First-principles data

formula  space group  method  result
AuPdLa  Cmcm, orthorhombic  r2SCAN  field gradient Vzz (La) 0.68 ×10²¹ V/m²; field gradient's asymmetry (La) 0.94; quadrupole coupling size (La) 3.37 MHz; highest NQR line (La) 0.654 MHz
HgIn2NpCl6  R3  r2SCAN+U  field gradient Vzz (Hg) -2.63 ×10²¹ V/m²; field gradient's asymmetry (Hg) 0.00; quadrupole coupling size (Hg) 24.6 MHz; highest NQR line (Hg) 12.3 MHz
aktashite (Hg3Cu6As4S12)  -  r2SCAN  field gradient Vzz (Hg) 7.05 ×10²¹ V/m²; field gradient's asymmetry (Hg) 0.59; quadrupole coupling size (Hg) 66.0 MHz; highest NQR line (Hg) 34.8 MHz
SnHgAg2Te3S  Cm, monoclinic  r2SCAN+rVV10  field gradient Vzz (Hg) 19.1 ×10²¹ V/m²; field gradient's asymmetry (Hg) 0.16; quadrupole coupling size (Hg) 179 MHz; highest NQR line (Hg) 89.8 MHz
CuMgLa6  I4/mmm, tetragonal  r2SCAN  field gradient Vzz (Mg) -0.62 ×10²¹ V/m²; quadrupole coupling size (Mg) 2.99 MHz; highest NQR line (Mg) 0.897 MHz; field gradient Vzz (Cu) -0.29 ×10²¹ V/m²; quadrupole coupling size (Cu) 1.56 MHz; highest NQR line (Cu) 0.779 MHz
Ba2AgAu  Pmc21  r2SCAN  field gradient Vzz (Au) 13.5 ×10²¹ V/m²; field gradient's asymmetry (Au) 0.60; quadrupole coupling size (Au) 179 MHz; highest NQR line (Au) 94.9 MHz
MgHgS2  R3m  r2SCAN  field gradient Vzz (Hg) -1.37 ×10²¹ V/m²; field gradient's asymmetry (Hg) 0.00
Fe3RhIr  Cmcm  r2SCAN  field gradient Vzz (Ir) 1.50 ×10²¹ V/m²; field gradient's asymmetry (Ir) 0.08; quadrupole coupling size (Ir) 29.5 MHz; highest NQR line (Ir) 14.8 MHz
OsFr4O4  I4/m, tetragonal  r2SCAN+rVV10  field gradient Vzz (Os) 29.9 ×10²¹ V/m²; field gradient's asymmetry (Os) 0.00; quadrupole coupling size (Os) 621 MHz; highest NQR line (Os) 310 MHz
Au4Cu2La  I4/mmm, tetragonal  r2SCAN  field gradient Vzz (Au) 18.9 ×10²¹ V/m²; field gradient's asymmetry (Au) 0.33
Ni8Pt2Sn  C2/m  r2SCAN  field gradient Vzz (Pt) 3.71 ×10²¹ V/m²; field gradient's asymmetry (Pt) 0.73
CsAuSe3  C2/c  r2SCAN+rVV10  field gradient Vzz (Au) -47.2 ×10²¹ V/m²; field gradient's asymmetry (Au) 0.05
YAuAs2  Cmce  r2SCAN  field gradient Vzz (Au) 7.85 ×10²¹ V/m²; field gradient's asymmetry (Au) 0.45; quadrupole coupling size (Au) 104 MHz; highest NQR line (Au) 53.6 MHz
Ca8AuAs5  I-4  r2SCAN+rVV10  field gradient Vzz (Au) -3.71 ×10²¹ V/m²; field gradient's asymmetry (Au) 0.00; quadrupole coupling size (Au) 49.0 MHz; highest NQR line (Au) 24.5 MHz
YHgIn2  P4/mmm  r2SCAN  field gradient Vzz (Hg) 14.3 ×10²¹ V/m²; field gradient's asymmetry (Hg) 0.00; quadrupole coupling size (Hg) 134 MHz; highest NQR line (Hg) 67.0 MHz
In4AuTi5  P4/mmm, tetragonal  r2SCAN  field gradient Vzz (Au) -20.0 ×10²¹ V/m²; field gradient's asymmetry (Au) 0.00; quadrupole coupling size (Au) 265 MHz; highest NQR line (Au) 132 MHz
Pt2MgScSr  I-4m2, tetragonal  r2SCAN  field gradient Vzz (Pt) -24.3 ×10²¹ V/m²; field gradient's asymmetry (Pt) 0.61
OsY4Cl4  C2/c, monoclinic  r2SCAN+rVV10  field gradient Vzz (Os) 15.3 ×10²¹ V/m²; field gradient's asymmetry (Os) 0.13; quadrupole coupling size (Os) 318 MHz; highest NQR line (Os) 160 MHz
IrNiMoV  Pmmm, orthorhombic  r2SCAN  field gradient Vzz (Mo) 1.79 ×10²¹ V/m²; field gradient's asymmetry (Mo) 0.85
Zn2IrMgLa  Imm2, orthorhombic  r2SCAN  field gradient Vzz (Ir) -29.1 ×10²¹ V/m²; field gradient's asymmetry (Ir) 0.21; quadrupole coupling size (Ir) 575 MHz; highest NQR line (Ir) 289 MHz
TaNbAuC  R3m  r2SCAN  field gradient Vzz (C) 0.15 ×10²¹ V/m²
filled skutterudite Os4ThP12  -  r2SCAN  field gradient Vzz (Os) 9.43 ×10²¹ V/m²; field gradient's asymmetry (Os) 0.00; quadrupole coupling size (Os) 196 MHz; highest NQR line (Os) 98.1 MHz
ScIr2Zn  P4/mmm  r2SCAN  field gradient Vzz (Ir) -3.32 ×10²¹ V/m²; field gradient's asymmetry (Ir) 0.00
Au2YBa  P4/mmm, tetragonal  r2SCAN  field gradient Vzz (Au) -7.06 ×10²¹ V/m²; field gradient's asymmetry (Au) 0.00; quadrupole coupling size (Au) 93.4 MHz; highest NQR line (Au) 46.7 MHz
HgNaCsTe2  I-4m2, tetragonal  r2SCAN+rVV10  field gradient Vzz (Hg) 1.84 ×10²¹ V/m²; field gradient's asymmetry (Hg) 0.00; quadrupole coupling size (Hg) 17.3 MHz; highest NQR line (Hg) 8.63 MHz
CoPt  Pmma  r2SCAN  field gradient Vzz (Co) 0.23 ×10²¹ V/m²; field gradient's asymmetry (Co) 0.57; quadrupole coupling size (Co) 2.38 MHz; highest NQR line (Co) 0.492 MHz; field gradient Vzz (Pt) -4.12 ×10²¹ V/m²; field gradient's asymmetry (Pt) 0.94
In4AuIr2  R-3m, rhombohedral  r2SCAN  field gradient Vzz (Ir) -21.6 ×10²¹ V/m²; field gradient's asymmetry (Ir) 0.00; quadrupole coupling size (Ir) 425 MHz; highest NQR line (Ir) 213 MHz; field gradient Vzz (Au) -45.5 ×10²¹ V/m²; field gradient's asymmetry (Au) 0.00
PtYGe2  Immm, orthorhombic  r2SCAN  field gradient Vzz (Pt) 6.36 ×10²¹ V/m²; field gradient's asymmetry (Pt) 0.93
Li2HgO2  I4/mmm  r2SCAN  field gradient Vzz (Hg) -75.3 ×10²¹ V/m²; field gradient's asymmetry (Hg) 0.00
Ga3PtNi12  P4/mmm, tetragonal  r2SCAN  field gradient Vzz (Pt) 2.79 ×10²¹ V/m²; field gradient's asymmetry (Pt) 0.00
Zn4Au2Mg  P42/mnm, tetragonal  r2SCAN  field gradient Vzz (Au) 26.7 ×10²¹ V/m²; field gradient's asymmetry (Au) 0.06
Sn2IrSc8  C2/m, monoclinic  r2SCAN  field gradient Vzz (Ir) 11.7 ×10²¹ V/m²; field gradient's asymmetry (Ir) 0.06; quadrupole coupling size (Ir) 230 MHz; highest NQR line (Ir) 115 MHz